Computed values

With DFT-PBE, we obtain for a Ge substitutional on As (Ge_As) in LiBeAs [P4/nmm, #129] (sublattice concentration 1/8) an a-axis lattice constant of 3.725 Å, a lattice constant c of 6.301 Å, an average distance from the dopant site to its 4 nearest neighbors of 2.356 Å and a per-atom volume change ΔV/V_0 of -0.241 %.
Calculations on an In substitutional on Sn (In_Sn) (site 2 of 2) in PbSn2O3 [P4/nmm, #129] (sublattice concentration 1/8) with DFT-PBEsol (remark: doubtful: it includes the strain energy of another functional's geometry) yield a ΔE_sub of 0.5 eV.
Calculations on Ga3AsSb2(100) [Imm2, #44] (8.4 Å thick) with DFT-HSE06 yield a calculated energy band gap of 1.4 eV.
Calculations on a sheet of MgZnCl4 with revPBE+D3(BJ) yield a conduction band minimum below the vacuum level of 3.0 eV.
With DFT-PBE, we obtain for a (11-20) surface slab of ordered Cd0.5Hg0.5Te (~9 Å slab cut parallel to the {110} planes of the cubic parent structure) a conduction band minimum below the vacuum level of 4.1 eV.
With DFT-PBEsol, we obtain for HfCoB [P-62m, #189] a density ρ of 12.00 g/cc, a mean distance to the closest neighbouring atom of 2.304 Å, an a-axis lattice constant of 6.010 Å, a lattice constant c of 3.295 Å and an average distance d_avg from Co to the 12 nearest atoms of 2.513 Å.
With DFT-PBE, we obtain for a Pd substitutional on Pt (Pd_Pt) (site 2 of 4) in Pt4NiSi5 [P3m1, #156] (sublattice concentration 1/12) a N(E) within ~0.4 eV of E_F of 0.365 states/eV per atom.
With PBEsol+D3(BJ), we obtain for the (100) surface of rutile GeO2 [P42/mnm] (9.0 Å film) a conduction band minimum below the vacuum level of 6.4 eV.
With DFT-PBEsol, we obtain for a neutral vacant As site (Va_As) (site 4 of 5) in In4Al2As5Sb [Cm, #8] (36-atom supercell) a calculated width of the largest electronic gap close to E_F of 0.328 eV and a calculated energy of the lowest unoccupied state relative to the highest occupied state of 0.000 eV.
With DFT (LDA), we obtain for Te(001) [Pm-3m, #221] (16.0 Å thick) (remark: doubtful: it includes the strain energy of another functional's geometry) a surface energy σ of 0.3 J/m².
Calculations on C(111) [Fd-3m, #227] (H-terminated 12.3 Å slab) with DFT-HSE06 yield a calculated direct band gap of 3.324 eV. Experiment gives bulk C (diamond, Fd-3m) a smallest direct gap of 7.3 eV.
With SCAN, we obtain for NbCrN2 [P3m1] a magnetization M of 0.4 Bohr magnetons per atom.
With PBE+D3(BJ), we obtain for a sheet of TlGaSeTe [R3m] (1 layer) a cleavage energy E_cl of 0.4 J/m².
Calculations on HfZrSi2O8 [C222, #21] with DFT-r2SCAN yield a calculated energy band gap of 4.1 eV.
Calculations on a (100) surface slab of LaCuAl3 (~8 Å thick, outermost Cu replaced by Co) with DFT-PBEsol yield an electron work function of 3.9 eV.
With DFT-r2SCAN, we obtain for InGa2Al3As4P2 [P1, #1] a calculated energy band gap of 1.4 eV.